DFT results

TASK gives O interstitial near the o-Hf<sub>0.5</sub>Zr<sub>0.5</sub>O<sub>2</sub>(100)/a-SiO<sub>2</sub> interface (interface 2, 0.8 Å into a-SiO<sub>2</sub>, charge +2: bonded to 1 O + 1 Si, charge -2: bonded to 1 Hf + 2 Si) (remark: one site in one model; not converged with the cell's size; the same calculation in HSE06 missed its lab check) a defect charge transition energy (0/-2) above the valence band edge of orthorhombic Hf<sub>0.5</sub>Zr<sub>0.5</sub>O<sub>2</sub> of 2.15 eV.